crystal & symmetry & system & functional & remark & result & experiment \\
\hline
Al$_2$Si$_2$O$_7$ & P$\bar{3}$1m, #162 & - & HSE06 hybrid DFT & - & E$_{form}$ -3.01 eV atom⁻¹ & Al2Si2O7 (metakaolinite): formation enthalpy -792.7 kcal/mol (298 K) \\
Ba$_3$CrN$_3$ & P6$_3$/m, #176 & - & r²SCAN+rVV10 & - & density 5.27 g/cm3; signed distance to the hull of all other phases (positive above) -41 meV/atom; energy of cohesion 4.54 eV atom⁻¹ & - \\
BaSb$_4$Te$_3$ & P4/mmm, #123 & wavelength: 633, thickness: 10 & DFT (PBEsol) & - & polarised reflectance contrast ΔR at 633 nm 11 points & - \\
Fe$_3$RuN & Pm$\bar{3}$m, #221 & - & r2SCAN meta-GGA & - & rms Fermi velocity 2.72 10⁵ m/s; difference in squared plasma frequency (majority spin minus minority spin) 4.8 eV² & - \\
NaBeH3 & R-3c & - & HSE06 hybrid DFT & - & low-frequency dielectric constant 8.1 & - \\
KCrMoS$_4$ & Pm, #6 & - & r²SCAN+rVV10 & - & volume per atom 21.6 Å^3/atom & - \\
silicon mononitride (SiN) & Pbca, #61 & - & HSE06 hybrid DFT & - & computed lowest direct bandgap 3.39 eV; density 2.96 g/cm3 & SiN (phase not stated): density 3.17 g/cm³ (silicocyanogen, (Si2N2)x) \\
Zn$_2$GaSbO$_6$ & R3, #146 & - & HSE06 hybrid DFT & - & computed lowest direct bandgap 3.89 eV & - \\
TlYTe$_2$ & R$\bar{3}$m, #166 & - & r²SCAN+rVV10 & - & lowest zone-centre optical mode frequency 46 cm-1; highest phonon frequency 195 cm-1 & - \\
BiSb(AsO$_4$)$_2$ & Pm, #6 & - & r2SCAN meta-GGA & - & density 5.63 g/cm3; signed distance to the hull of all other phases (positive above) 21 meV/atom; energy of cohesion 4.16 eV atom⁻¹ & - \\
LaCuSn$_3$ & I4mm, #107 & - & anisotropic Eliashberg theory in PBEsol & - & superconducting critical temperature T$_c$ (anisotropic Migdal–Eliashberg) 2.5 K & - \\
NaReO$_2$F$_4$ & P$\bar{4}$2$_1$m, #113 & - & r²SCAN+rVV10 with independent particles and HSE06's gap, at 589 nm & - & birefringence at 589 nm (if below the direct band gap) 0.025; refractive index n at 589 nm (below the direct band gap) 1.75 & - \\
HfPI & Pmmn, #59 & - & r²SCAN+D4 & - & net magnetization 0.00 μB/atom & - \\
CaZn(SCN)$_4$ & I$\bar{4}$, #82 & wavelength: 1064 & crystal optics for second-harmonic generation (r²SCAN's bands, shifted to HSE06's gap) & - & walk-off angle along the optimal phase-matching direction at 1064 nm 5.7 °; Δn(1064 nm) 0.375; min. phase-matched λ$_{2ω}$ 278 nm & - \\
thallium indium diselenide (TlInSe$_2$) & P6$_3$/mmc, #194 & - & r²SCAN+rVV10 & - & E$_{form}$ -0.65 eV atom⁻¹ & - \\
Hg$_4$BrF & I4mm, #107 & - & r²SCAN+rVV10 & - & computed Kane energy at the minimum direct band gap 0.38 eV & - \\
Ba2ZrS4 & I4/mmm & - & r²SCAN+rVV10 & without LO-TO splitting & highest Γ-point phonon frequency 367 cm-1 & - \\
BaSrNI & R-3m & - & r²SCAN+rVV10 & - & density 5.27 g/cm3; signed distance to the hull of all other phases (positive above) 8 meV/atom; energy of cohesion 3.93 eV atom⁻¹ & - \\
Li$_2$SrHg$_2$ & I4/mmm, #139 & - & DFT (PBEsol) & - & E$_{form}$ -0.40 eV atom⁻¹ & - \\
NaAlSi$_2$S$_6$ & Cc, #9 & temperature: 300 & Boltzmann equation in r²SCAN & - & Tr(κ$_L$)/3 (r2SCAN, T = 300 K) 1.17 W/mK; smallest eigenvalue of the κ$_L$ tensor at 300 K (r2SCAN-BTE) 0.77 W/mK; r2SCAN Boltzmann-transport lattice thermal conductivity anisotropy (highest/lowest direction) at 300 K 1.82; mean fractional phonon linewidth at T = 300 K from r²SCAN Boltzmann transport calculations 4.1 %; ratio of coherence conductivity κ$_c$ to total lattice thermal conductivity κ$_L$ at 300 K (BTE with the r2SCAN functional) 25 % & - \\
CuBe2BS4 & Pmn21 & temperature: 300 & Boltzmann equation in r²SCAN & - & Tr(κ$_L$)/3 (r2SCAN, T = 300 K) 17.8 W/mK; smallest eigenvalue of the κ$_L$ tensor at 300 K (r2SCAN-BTE) 16.06 W/mK; r2SCAN Boltzmann-transport lattice thermal conductivity anisotropy (highest/lowest direction) at 300 K 1.21; mean fractional phonon linewidth at T = 300 K from r²SCAN Boltzmann transport calculations 0.8 %; ratio of coherence conductivity κ$_c$ to total lattice thermal conductivity κ$_L$ at 300 K (BTE with the r2SCAN functional) 1 % & - \\
HfMoP & I4/mmm, #139 & - & r2SCAN meta-GGA & - & solar absorptance of a flat surface 40 %; −Re(ε)/Im(ε) at a wavelength of 450 nm 0.00; reflectivity at 450 nm 55 %; polarised reflectance contrast ΔR at 450 nm 1 points & - \\
Tl$_6$TeS$_2$ & P31m, #157 & - & r²SCAN, of the electrons alone, at long wavelengths & - & birefringence Δn 0.078; refractive index 3.593 & - \\
AGGS (AgGaGeS$_4$) & I$\bar{4}$, #82 & - & r²SCAN+rVV10 & - & density 4.04 g/cm3; signed distance to the hull of all other phases (positive above) -2 meV/atom; energy of cohesion 3.75 eV atom⁻¹ & AgGaGeS4 (Fdd2): density 3.97 g/cm³ (X-ray density, X-ray diffraction) \\
ScCuSi & P4/nmm & - & r2SCAN meta-GGA & - & maximum phonon frequency ω$_{max}$ at the Gamma point (no NAC) 350 cm-1; lowest optic-mode frequency ω$_{opt}$,min 151 cm-1; r.m.s. frequency √⟨ω²⟩ of the vibrational modes 230 cm-1 & - \\
Ni$_3$InSnS$_2$ & R$\bar{3}$m, #166 & - & r²SCAN, from the Fermi surface & - & average Drude plasma frequency 3.84 eV & - \\
PtGe$_2$O$_6$ & P$\bar{3}$1m, #162 & - & r2SCAN meta-GGA & - & volume per atom 9.7 Å^3/atom & - \\
Rb$_2$PoO$_3$ & P$\bar{3}$, #147 & temperature: 300 & Boltzmann equation in r²SCAN & - & mean fractional phonon linewidth at T = 300 K from r²SCAN Boltzmann transport calculations 9.9 % & - \\
copper dialuminide (CuAl$_2$) & Pnma, #62 & - & DFT-LDA & - & E$_{form}$ -0.13 eV atom⁻¹ & CuAl2 (I4/mcm): formation enthalpy -9.75 kcal/mol (298 K) \\
thallium cadmium chloride (TlCdCl$_3$) & Pnma, #62 & - & HSE06 hybrid DFT & - & computed VBM–CBM gap 4.01 eV & - \\
ZrNiGeSi2 & Cmmm & - & DFT (PBE) & - & volume per atom 15.8 Å^3/atom & - \\
magnesium indium telluride (MgIn$_2$Te$_4$) & P$\bar{4}$2m, #111 & - & HSE06 hybrid DFT & - & computed VBM–CBM gap 1.62 eV & - \\